Crystal & Space group & System & expt. & Theory & Result \\
\hline
loellingite FeAs$_{2}$ (100) surface & - & 5.2 Å thick & - & SevenNet-l3i5 (machine-learned potential) & surface energy 0.75 J/m² \\
m-HfO$_{2}$ (010) surface & - & 5.2 Å thick & HfO2 (phase not stated): electron affinity = 2.7 eV & PBEsol & E$_{vac}$ − E$_{CBM}$ 1.90 eV \\
Hf$_{2}$TiN$_{3}$ (100) surface & C2/m & 19.9 Å thick & - & r2SCAN & electron work function 2.36 eV \\
zinc-blende InAs & F-43m & - & a = 6.06 Å (cubic), density = 5.66 g/cm³ (sphalerite) & PBEsol & unit-cell parameter a 6.092 Å; crystallographic density D$_{x}$ 5.575 g/cc; average nearest-neighbor distance 2.638 Å; mean interatomic distance between indium and its 4 nearest neighbouring atoms 2.638 Å \\